Computed values

The removal of one surface atom as GaF2(g) on initially clean GaAs(110) after adsorption of 8.9 F atoms per nm² (1.35 nm² supercell) was studied in r2SCAN+rVV10 (remark: not checked against measurements; a rebuilt layer, which a real surface needn't reach; an upper bound), where its lowest removal energy found among the sites, with any ligands supplied by the surface equals 3.97 eV. Within r2SCAN+rVV10, the removal of one surface atom as InO(g) on initially clean InP(110) after adsorption of 0.7 O atoms per nm² (1.47 nm² supercell) (remark: not checked against measurements; an upper bound; this coverage is unstable against its neighbours, or a lower structure was missed) is found to have a lowest removal energy found among the sites, with any ligands supplied by the surface of 5.73 eV.